Calculated properties

1. Fe2NiAl3 in P-3m1: GGA-PBEsol resistivity times mean free path, ρλ (mean over directions) 12.74 10⁻¹⁶ Ω m², resistivity times mean free path, ρλ (in the basal plane) 12.19 10⁻¹⁶ Ω m², resistivity times mean free path, ρλ (along c) 14.02 10⁻¹⁶ Ω m², energy of mixing from FeAl and NiAl in the Pm-3m structure -22.53 meV/atom, Poisson's ratio (Hill average) 0.228, longitudinal speed of sound in a polycrystal 7.650 km/s